[r²SCAN+SOC] AuZn5 (P-62m), (10-10) surface, 4.1 Å film: work function = 4.1 eV
[DFT (PBEsol)] tetragonal intermetallic BaYPt2(110) surface (P4/mmm), film 5.0 angstroms in thickness: work function = 2.6 eV
[r²SCAN+D3(BJ)] tetragonal ZrSiTe (zirconium silicon telluride) (P4/nmm), atomically thin sheet, 1 layer thick (remark: doubtful): work function = 4.9 eV
[vdW-DF3-opt1] monoclinic intermetallic Ca4IrCu(001) surface (C2/c), film 8.0 angstroms in thickness: work function = 2.8 eV
[rVV10] VCl3 (P-31m), sheet, 2 layers: work function = 6.1 eV
[r²SCAN+SOC] Sc6In2N (Fm-3m), (111) surface, 10.3 Å film: work function = 3.9 eV
[HISS] FeCuO (P4/nmm), sheet, 2 layers (remark: not the ground state; doubtful: this k-mesh is coarse for a metal): work function = 4.4 eV
[DFT (PBEsol)] intermetallic LaAuIn, thin (001)-oriented layer, about 12 Å thick, orientation given in the ordered crystal's axes, with strontium in place of the outermost lanthanum: work function = 2.7 eV
[DFT (r2SCAN)] YCo2BGe, thin (100)-oriented layer, about 7 Å thick, orientation given in the ordered crystal's axes, with platinum in place of the outermost cobalt: work function = 4.1 eV
[DFT (PBEsol)] rhombohedral intermetallic CaLa2Ir(11-20) surface (R-3m), film 8.3 angstroms in thickness: work function = 2.9 eV
[hybrid DFT (HSE06)] Sc2RuNi (Fm-3m), (110) surface, 4.4 Å film: work function = 3.7 eV
[hybrid DFT (HSE06)] tetragonal lanthanum hydride (La2H5) (I4_1/amd), (110) surface plane, film 3.9 angstroms in thickness: work function = 1.9 eV
[hybrid DFT (HSE06)] tetragonal intermetallic MoAl(100) surface (P4/nmm), film 4.8 angstroms in thickness: work function = 4.0 eV
[DFT (LDA)] hexagonal intermetallic SrIn5(10-10) surface (P6/mmm), film 4.5 angstroms in thickness (remark: doubtful): work function = 4.1 eV
[HSE12s] MoB (I41/amd), (100) surface, 4.7 Å film: work function = 4.2 eV
[DFT (PBEsol)] tetragonal magnesium zirconium antimonide (MgZrSb) (P4/nmm), (100) surface plane, film 10.8 angstroms in thickness: work function = 3.9 eV
[DFT (LDA)] orthorhombic gold silver germanide (Au6Ag2Ge) (Cmmm), (010) surface plane, film 14.1 angstroms in thickness: work function = 5.3 eV
[HSE12] orthorhombic intermetallic Y3Au2Zn3(010) surface (Cmcm), film 10.3 angstroms in thickness: work function = 3.1 eV
[DFT (r2SCAN)] MoO2 (molybdenum dioxide), thin (110)-oriented layer, ~10 Å thick, outermost O replaced by S: work function = 5.2 eV
[hybrid DFT (HSE06)] cubic intermetallic YPdNiIn(110) surface (F-43m), film 9.3 angstroms in thickness: work function = 3.3 eV
[MGGAC] tetragonal intermetallic WPt4(110) surface (I4/m), film 13.2 angstroms in thickness: work function = 4.9 eV
[DFT (PBEsol)] tetragonal intermetallic MgCo5Ga4(110) surface (P4/mmm), film 4.1 angstroms in thickness: work function = 4.4 eV
[DFT (PBEsol)] tetragonal intermetallic Ta5Mo4(100) surface (I4/mmm), film 9.6 angstroms in thickness: work function = 4.1 eV
[DFT (PBEsol)] tetragonal lanthanum iridium platinum silicide (LaIrPtSi2) (P4/nmm), (100) surface plane, film 4.2 angstroms in thickness: work function = 4.1 eV